Simulation summary

Task: estimate the r2SCAN meta-GGA result for the (041) surface of ScTaB4 (Pbam).
Answer: WF 4.14 eV

Task: estimate the a switching path (energies and Berry phases in r2SCAN) result for TiZnN2 (Pna21, #33).
Answer: intrinsic coercive electric field E_c 20.4 MV/cm

Q: What does vdW-DF3-opt2 give for 3R-NbS2 (R3m)?
A: The ρ is 4.55 g cm⁻³, the E_compound − E_competing phases is 10 meV per atom and the density of states at the Fermi level is 0.94 per eV per atom.
Experimentally, it has a density of 4.4 g/cm³ (rhombohedral, 298 K).

Q: What does r2SCAN, for the best-conducting or the mean polarisation give for NiCo2Si6 (P-3m1, #164) (remark: above a zero of ε1 at 1.67 eV that is too damped to count)?
A: The ħω_p of the lowest plasmon (most conductive polarisation or polarisation average) is 20.98 eV.

Task: estimate the HSE06 hybrid DFT result for Cd2Se3S (Pc, #7).
Answer: computed smallest valence-to-conduction band separation at the same k-point 1.85 eV

Q: What does DFT-LDA give for the (10-10) face of Os3WSc2 (P63/mmc, #194)?
A: The WF is 4.13 eV.

Q: What does r2SCAN+rVV10 give for LuLi3At6 (P312, #149)?
A: The mean atomic volume is 34.7 Å³/atom.

Q: What does r2SCAN+rVV10 give for Bi2SbAsO8 (P21, #4)?
A: The total magnetic moment per atom is 0.00 μB per atom.

Task: estimate the DD-RSH-CAM with spin-orbit coupling result for TiHfZn2N4 (Pc, #7).
Answer: computed VBM–CBM gap 2.94 eV

Q: What does r2SCAN meta-GGA give for the (10-11) face of IrSc2Ba3O9 (P-3m1, #164)?
A: The γ_surf is 1.30 J/m2.

Task: estimate the r2SCAN+rVV10 result for the (10-11) face of NF3 (R3m, #160).
Answer: γ_surf 0.08 J/m2

Task: estimate the G0W0@PBEsol result for SnSb2 (P4/mmm) (start: PBEsol).
Answer: electron lifetime at 2 eV (G0W0 on PBEsol) 12.9 fs, PBEsol+G₀W₀ inelastic mean free path (IMFP) of 2 eV electrons 19.0 nm, quasihole lifetime at 2 eV from one-shot GW on top of PBEsol 8.1 fs, PBEsol+G₀W₀ inelastic mean free path (IMFP) of 2 eV holes 9.5 nm and PBEsol+G₀W₀ inelastic mean free path (IMFP) of 5 eV electrons 3.5 nm

Task: estimate the r2SCAN meta-GGA result for RhAlSr2O6 (P63mc, #186).
Answer: ρ 5.52 g cm⁻³, E_compound − E_competing phases 36 meV per atom, E_coh per atom 5.36 eV per atom and density of states at the Fermi level 0.26 per eV per atom

Q: What does r2SCAN meta-GGA give for the (0001) face of TaKSb2O6 (P-3m1, #164)?
A: The γ_surf is 0.27 J/m2.

Task: estimate the r2SCAN meta-GGA result for CaBe2N2 (I4/mcm).
Answer: ρ 2.73 g cm⁻³, E_compound − E_competing phases -92 meV per atom and E_coh per atom 5.13 eV per atom

Task: estimate the r2SCAN meta-GGA result for Al2SiO5 (Pnnm).
Answer: energy release (−ΔE) for reaction with water ice 0.27 eV per molecule and first-step mass uptake from ice 11.1 %

Task: estimate the r2SCAN+rVV10 result for the (101) face of InCuGe2N4 (I-4, #82).
Answer: γ_surf 1.98 J/m2

Q: What does r2SCAN meta-GGA give for Nb2ZrC3 (C2/m, #12)?
A: The relative spread of the superconducting gap Δ_k across the Fermi surface in r2SCAN is 23 %, the ξ_0 (clean limit, r2SCAN) is 60 nm, the defect-free London length λ_L with the r2SCAN functional is 49 nm, the λ⟨ω²⟩ (r2SCAN) is 1256 meV² and the r2SCAN logarithmically averaged phonon energy ħω_log is 28.6 meV.

Task: estimate the r2SCAN+rVV10 result for PtSiS (P213, #198).
Answer: Debye average elastic wave velocity (v_m) 3.63 km s⁻¹, maximum sound velocity over all directions 6.20 km s⁻¹, minimum sound velocity over all directions 2.96 km s⁻¹, acoustic impedance Z (polycrystal) 50.3 MRayl and κ_min (Cahill, 300 K) 0.94 W m⁻¹ K⁻¹

Task: estimate the r2SCAN+DMFT at 600 K with a fixed double counting, paramagnetic, with an assumed rate for phonons result for Sn4Fe6Tb (R-3m, #166) (double counting: fixed, bands: r2scan, kelvin: 600).
Answer: dc resistivity ρ at T = 600 K (DMFT) 192 micro-ohm cm

Q: What does r2SCAN meta-GGA give for SrGe2O5 (P-1)?
A: The enthalpy of formation is -2.25 eV per atom.

Q: What does TASK give for La3Ti2Ge4N11 (P42bc)?
A: The computed difference between the minimum direct gap and the fundamental gap with the TASK functional is 0.00 eV.

Task: estimate the r2SCAN meta-GGA result for Ti4ScN4 (I4/m, #87) (spin-orbit: if heavy).
Answer: Allen-Dynes logarithmic average frequency ω_ln (r2SCAN, any SOC correction included) 41.3 meV, intrinsic London penetration depth from r²SCAN, with any correction for spin-orbit coupling 62 nm, intrinsic coherence length ξ_0 (r²SCAN, SOC-corrected where applicable) 969 nm, relative spread of the superconducting gap over the Fermi surface (r2SCAN, with any SOC correction) 120 % and electron–phonon coupling constant times mean square phonon energy (r2SCAN, including any spin–orbit correction) 883 meV²

Task: estimate the r2SCAN+rVV10 result for PtTe4 (P4/m, #83).
Answer: ρ 8.34 g cm⁻³, E_compound − E_competing phases 169 meV per atom, E_coh per atom 3.28 eV per atom and density of states at the Fermi level 0.60 per eV per atom

Q: What does HSE06 with independent particles give for FeSmSrO4 (Aem2, #39) (wavelength: 193)?
A: The α_HSE06(193 nm) is 44.29 per μm, the independent-particle optical dielectric constant from the HSE06 band structure is 4.12 and the HSE06 Abbe number is 25.5.

Q: What does phonons alone in r2SCAN, at 300 K give for Y3C12P2 (P-3m1, #164) (spin-orbit: if heavy)?
A: The r2SCAN electron-phonon resistivity at 300 K, SOC-corrected where applicable is 14.89 micro-ohm cm and the electronic mean free path ℓ at T = 300 K from r²SCAN, with any spin–orbit coupling correction included is 16.1 nm.

Q: What does DFT-LDA give for CdHgI4 (I-4, #82)?
A: The compression modulus is 14 GPa.

Task: estimate the r2SCAN meta-GGA result for the (111) face of Ga10Sr4Ge13 (I-43m, #217).
Answer: γ_surf 0.74 J/m2

Q: What does DFT (PBEsol) give for Al4Be2Ru (Cmmm, #65)?
A: The total magnetic moment per atom is 0.00 μB per atom.

Q: What does r2SCAN meta-GGA give for BeCuSe2 (I-42d, #122) (remark: the magnetic order is undecided)?
A: The total magnetic moment per atom is 0.07 μB per atom.

Q: What does r2SCAN meta-GGA give for In5Lu5Te8Se2 (R-3m, #166)?
A: The mean atomic volume is 32.0 Å³/atom.

Q: What does r2SCAN+rVV10 give for Be5PoTe4 (R3m) (temperature: 300)?
A: The largest principal value of the r2SCAN BTE lattice thermal conductivity tensor at 300 K is 52.06 W m⁻¹ K⁻¹, the lattice contribution to the thermal conductivity at 300 K (directional average, single isotope per element, r2SCAN + BTE) is 64.66 W m⁻¹ K⁻¹, the four-phonon scattering rate of heat-carrying phonons normalized to their total rate at 300 K (Boltzmann equation, r2SCAN functional) is 9.4 %, the κ-weighted median phonon MFP (r2SCAN, BTE, 300 K) is 135.0 nm, the lattice thermal conductivity κ_a at 300 K from r2SCAN BTE calculations is 52.06 W m⁻¹ K⁻¹ and the κ_lat,b (300 K, BTE, r2SCAN) is 52.06 W m⁻¹ K⁻¹.